According to linear response in r2SCAN, YCH (C2/m, #12) has an electron-phonon coupling λ of 0.48.